| compound | space group | experimental value | method | result |
|---|---|---|---|---|
| Mg2Zn3Cd3O8 | Pm, no. 6 | - | r2SCAN meta-GGA | density 5.489 g/cm3; mean nearest-neighbour distance 2.010 Å; a-axis length 5.855 Å; unit-cell parameter b 3.336 Å; c lattice constant 11.14 Å; β angle of the conventional unit cell 99.14 deg |
| In2Ga6As6BiP | Imm2, no. 44 | - | DFT (PBEsol) | density 5.612 g/cm3; mean nearest-neighbour distance 2.474 Å; a-axis length 8.235 Å; unit-cell parameter b 8.238 Å; c lattice constant 11.67 Å; average nearest-neighbor distance around Bi (CN = 4) 2.654 Å |
| HfTaW2O8 | P-1 | - | DFT (PBEsol) | density 10.23 g/cm3; mean nearest-neighbour distance 1.996 Å; a-axis length 4.925 Å; unit-cell parameter b 5.701 Å; c lattice constant 5.703 Å; average nearest-neighbor distance around W (CN = 6) 2.015 Å |
| L12 PdAu3 | - | - | DFT (PBEsol) | density 17.74 g/cm3; mean nearest-neighbour distance 2.847 Å; a-axis length 4.026 Å; average nearest-neighbor distance around Pd (CN = 12) 2.847 Å; average nearest-neighbor distance around Au (CN = 12) 2.847 Å |
| HfZrO4 | Pc, no. 7 | - | DFT (PBE) | density 8.079 g/cm3; mean nearest-neighbour distance 2.072 Å; a-axis length 5.105 Å; unit-cell parameter b 5.075 Å; c lattice constant 5.295 Å; β angle of the conventional unit cell 90.20 deg |
| SnCSi4 | Cm, no. 8 | - | r2SCAN meta-GGA | density 3.427 g/cm3; mean nearest-neighbour distance 2.129 Å; a-axis length 10.56 Å; unit-cell parameter b 3.613 Å; c lattice constant 12.36 Å; β angle of the conventional unit cell 91.90 deg |
| ScInAlGaO6 | R3, no. 146 | - | DFT (PBEsol) | density 5.609 g/cm3; mean nearest-neighbour distance 1.948 Å; a-axis length 5.167 Å; c lattice constant 13.54 Å; average nearest-neighbor distance around In (CN = 6) 2.183 Å; average nearest-neighbor distance around Sc (CN = 6) 2.125 Å |
| Al4P2NAs | Pm | - | DFT (PBE) | density 2.904 g/cm3; mean nearest-neighbour distance 2.174 Å; a-axis length 6.459 Å; unit-cell parameter b 3.735 Å; c lattice constant 6.491 Å; β angle of the conventional unit cell 109.1 deg |
| Zr2N2O | Cm | - | DFT (PBEsol) | density 6.300 g/cm3; mean nearest-neighbour distance 2.123 Å; a-axis length 13.42 Å; unit-cell parameter b 3.300 Å; c lattice constant 8.205 Å; β angle of the conventional unit cell 99.77 deg |
| Rb2N2O3SeS2 | Pm | - | DFT (PBEsol) | density 2.848 g/cm3; mean nearest-neighbour distance 1.764 Å; a-axis length 5.599 Å; unit-cell parameter b 6.178 Å; c lattice constant 6.632 Å; β angle of the conventional unit cell 97.58 deg |
| Mg6S2Se3Te | Pm | - | r2SCAN meta-GGA | density 3.055 g/cm3; mean nearest-neighbour distance 2.517 Å; a-axis length 7.256 Å; unit-cell parameter b 4.192 Å; c lattice constant 10.27 Å; β angle of the conventional unit cell 90.21 deg |
| CaZnCu4O6 | Pmm2, no. 25 | - | DFT (PBE) | density 5.431 g/cm3; mean nearest-neighbour distance 1.957 Å; a-axis length 4.020 Å; unit-cell parameter b 10.09 Å; c lattice constant 3.434 Å; average nearest-neighbor distance around Ca (CN = 6) 2.411 Å |
| Cu2ZnSnSTeSe2 | P1, no. 1 | - | DFT (PBEsol) | density 5.664 g/cm3; mean nearest-neighbour distance 2.365 Å; a-axis length 5.691 Å; unit-cell parameter b 5.698 Å; c lattice constant 6.943 Å; average nearest-neighbor distance around Se (CN = 4) 2.470 Å |
| hcp Mg | P63/mmc | density 1741 kg/m³ (hcp) | r2SCAN meta-GGA | density 1.794 g/cm3; average nearest-neighbor distance around Mg (CN = 12) 3.169 Å |
| HfSnO4 | I41/amd | - | DFT (PBE) | density 7.545 g/cm3; mean nearest-neighbour distance 1.983 Å; a-axis length 6.804 Å; c lattice constant 6.868 Å; average nearest-neighbor distance around Sn (CN = 4) 1.958 Å |
| Y2ScGaAl2N6 | C2 | - | DFT (PBEsol) | density 5.332 g/cm3; mean nearest-neighbour distance 2.101 Å; a-axis length 5.548 Å; unit-cell parameter b 9.393 Å; c lattice constant 5.550 Å; β angle of the conventional unit cell 112.0 deg |
| ZnGeO2 | Pm | - | DFT (PBEsol) | density 4.976 g/cm3; mean nearest-neighbour distance 1.907 Å; unit-cell parameter b 3.148 Å; β angle of the conventional unit cell 91.92 deg; average nearest-neighbor distance around Zn (CN = 3) 1.924 Å |
| Cd3HgTe4 | P-43m, no. 215 | - | DFT (PBE) | density 5.977 g/cm3; mean nearest-neighbour distance 2.868 Å; a-axis length 6.628 Å; average nearest-neighbor distance around Cd (CN = 4) 2.867 Å; average nearest-neighbor distance around Hg (CN = 4) 2.880 Å |
| Hg2AlIn3Se8 | C2, no. 5 | - | DFT (PBEsol) | density 6.013 g/cm3; mean nearest-neighbour distance 2.543 Å; a-axis length 8.319 Å; unit-cell parameter b 11.21 Å; c lattice constant 8.320 Å; β angle of the conventional unit cell 90.00 deg |
| SiGeO4 | C222_1, no. 20 | - | DFT (PBEsol) | density 3.151 g/cm3; mean nearest-neighbour distance 1.660 Å; a-axis length 7.042 Å; unit-cell parameter b 7.047 Å; c lattice constant 6.996 Å; average nearest-neighbor distance around Si (CN = 4) 1.641 Å |
| BaSrZr2O6 | Fm-3m, no. 225 | - | DFT (PBEsol) | density 5.811 g/cm3; mean nearest-neighbour distance 2.252 Å; a-axis length 8.317 Å; average nearest-neighbor distance around Zr (CN = 6) 2.079 Å |
| Mg2Zn2Cd2SSe5 | P3m1, no. 156 | - | DFT (PBE) | density 4.407 g/cm3; mean nearest-neighbour distance 2.544 Å; a-axis length 4.181 Å; c lattice constant 20.68 Å; average nearest-neighbor distance around Zn (CN = 4) 2.508 Å; average nearest-neighbor distance around Cd (CN = 4) 2.629 Å |
| Sr3Ca3Nb2O8 | Fmmm | - | DFT (PBEsol) | density 5.324 g/cm3; mean nearest-neighbour distance 2.360 Å; a-axis length 9.533 Å; unit-cell parameter b 9.545 Å; c lattice constant 9.555 Å; average nearest-neighbor distance around Ca (CN = 6) 2.365 Å |
| ZnHg8S3Te6 | P31m, no. 157 | - | r2SCAN meta-GGA | density 7.411 g/cm3; mean nearest-neighbour distance 2.651 Å; a-axis length 7.737 Å; c lattice constant 10.94 Å; average nearest-neighbor distance around Hg (CN = 4) 2.752 Å; average nearest-neighbor distance around Zn (CN = 4) 2.642 Å |
| InGaAl2 | Pm, no. 6 | - | DFT (PBEsol) | density 5.169 g/cm3; mean nearest-neighbour distance 2.804 Å; a-axis length 5.122 Å; unit-cell parameter b 3.018 Å; c lattice constant 10.14 Å; β angle of the conventional unit cell 102.3 deg |
| In4AsP2Sb | I-42m | - | DFT (PBEsol) | density 5.276 g/cm3; mean nearest-neighbour distance 2.611 Å; a-axis length 6.089 Å; c lattice constant 12.19 Å; average nearest-neighbor distance around P (CN = 4) 2.582 Å; average nearest-neighbor distance around As (CN = 4) 2.624 Å |
| Ba2Pb2Hf2ZrTiO12 | Fmmm, no. 69 | - | DFT (PBEsol) | density 8.317 g/cm3; mean nearest-neighbour distance 2.194 Å; a-axis length 8.191 Å; unit-cell parameter b 11.58 Å; c lattice constant 11.60 Å; average nearest-neighbor distance around Zr (CN = 6) 2.077 Å |
| NaLiBi2O6 | R32, no. 155 | - | r2SCAN meta-GGA | density 7.164 g/cm3; mean nearest-neighbour distance 2.077 Å; a-axis length 5.569 Å; c lattice constant 14.08 Å; average nearest-neighbor distance around Li (CN = 3) 2.039 Å; average nearest-neighbor distance around Na (CN = 3) 2.182 Å |
| Sc3AlN4 | P2_1/m, no. 11 | - | DFT (PBE) | density 4.188 g/cm3; mean nearest-neighbour distance 2.179 Å; a-axis length 5.421 Å; unit-cell parameter b 3.124 Å; c lattice constant 10.35 Å; β angle of the conventional unit cell 99.59 deg |
| Hf3VO8 | Cm, no. 8 | - | DFT (PBE) | density 7.058 g/cm3; mean nearest-neighbour distance 1.940 Å; a-axis length 12.98 Å; unit-cell parameter b 3.939 Å; c lattice constant 6.867 Å; β angle of the conventional unit cell 106.9 deg |
| TaNbBr5Cl3 | P1, no. 1 | - | PBE+D3(BJ) | density 4.733 g/cm3; mean nearest-neighbour distance 2.476 Å; a-axis length 6.946 Å; unit-cell parameter b 7.007 Å; c lattice constant 7.348 Å; average nearest-neighbor distance around Nb (CN = 6) 2.513 Å |
| SnSiGe2 | Cm | - | DFT (PBEsol) | density 4.946 g/cm3; mean nearest-neighbour distance 2.453 Å; a-axis length 7.090 Å; unit-cell parameter b 12.29 Å; c lattice constant 6.752 Å; β angle of the conventional unit cell 90.01 deg |